First-principles data

| compound | space group | theory | volume [Å³/atom] |
|---|---|---|---|
| LiIS3 | P63 | DFT-PBEsol | 33 |
| Ta2CSi | Pmm2 | MACE-MPA-0 (machine-learned potential) | 14 |